Calculated properties

Task: estimate the r2SCAN+rVV10 result for sphalerite-type Ga$_{0.75}$Sc$_{0.25}$N with Y occupying 8.33% of the cation sublattice (stress-free, one quasi-random Ga32Sc12Y4N48 cell).
Answer: mean net Bader charge of Ga 1.61 e, mean net Bader charge of Sc 1.87 e, mean net Bader charge of Y 1.97 e and mean net Bader charge of N -1.71 e